## Sc<sub>2</sub>Ru<sub>3</sub>Al (010) (Cmmm, No. 65), 6.6 Å thin film
vdW-DF3-opt2 results
surface energy: 2.2 J/m2

## Sc2V2O7 (C2/m), (010) surface, 8.9 Å film
DFT-HSE06 results
surface energy: 1.1 J/m2